hybrid DFT (HSE06) predicts that the near-interface indium dangling bond (backed by two arsenic atoms and one oxygen atom) in a stack of HfO2 on indium-terminated InAs(001) (0.2 Å beneath interface 1 in InAs, upper cation-terminated (001) InAs–HfO2 interface) (remark: one site in one model; this method missed its lab check) has an a_iso (115In, atom with the most spin, q = 0) of 6469.7 MHz.